First-principles data

GGA-PBEsol gives EuAu₂Ge₂ (100) (I4/mmm) (d_slab = 8.8 Å) a specific surface energy of 1.0 J/m². PET-MAD-S 1.6 (machine-learned potential) gives FrNa₂SbS₄ (100) (I-42m) (d_slab = 11.0 Å) a specific surface energy of 0.3 J/m². TM gives LaAu₄ (001) (I4/mmm) (d_slab = 4.8 Å) (remark: doubtful: it includes the strain energy of another functional's geometry) a specific surface energy of 1.1 J/m². SG4 gives SrCuSF (100) (P4/nmm) (d_slab = 17.5 Å) (remark: doubtful: it includes the strain energy of another functional's geometry) a specific surface energy of 0.6 J/m². MACE-MPA-0 (machine-learned potential) gives K₂AuAgO₄ (010) (Amm2) (d_slab = 4.3 Å) a specific surface energy of 0.2 J/m². HISS predicts that the (100) surface of Ba4SbTe2Br (I4/mmm) (10.3 Å film) (remark: doubtful: it includes the strain energy of another functional's geometry) has a specific surface energy of 0.3 J/m². r2SCAN meta-GGA gives Pb₅S₄Se (110) (I4/m) (d_slab = 13.3 Å) a specific surface energy of 0.3 J/m². PET-OMat-S (machine-learned potential) gives 9R Cu (10-11) (d_slab = 10.8 Å) a specific surface energy of 1.5 J/m². As measured, Cu (Fm-3m) has a mean surface energy of 1.7 J/m² (approximate, solid-vapour).